Calculated properties

formula, system, theory, remark, shortest Cu–Cu bond length [Å], maximum bond distance r_max(Cu–Cu) [Å], length of the Cu-C bond to the adsorbed species [Å], length of the Cu-Ru bond to the adsorbed species [Å]
clean (111) surface of copper, "surface Cu atom (bonded to 9 Cu, and to C and Ru of the adsorbate; 0.1 Å above the adsorbate-free surface's top heavy atom; one of 2 alike) beside reacted tricarbonyl(1,3-cyclohexadiene)ruthenium (split into C8H8O2Ru (on Cu) and CO (on Cu)), θ = 1.14 nm⁻²", r2SCAN+rVV10, other products may be lower, 2.50, 2.59, 2.21, 2.66